Computed values

Formula  Symmetry  Theory  NN V–O separation [Å]  NN V–F separation [Å]
V<sub>2</sub>OF<sub>5</sub>  Pc  r2SCAN+U  1.64  1.89